Calculated properties

bare Cu(111) vs. β-Si3N4(0001) (6.0 nm⁻² OH, 6.0 nm⁻² NH), initial uptake of (cyclopentadienyl)trimethoxohafnium with no inhibitor, partial pressure of the precursor: 10 Pa / transition-state theory on r2SCAN+rVV10 (no better than guessing on published processes) (remark: this method missed its lab check on sticking probabilities; first steps on ideal surfaces, not a film's selectivity; the slab has a lower form; this approach missed its lab check on selectivity) / log10(rate on Cu(111) / rate on hydroxylated Si3N4) at 150 °C -1.2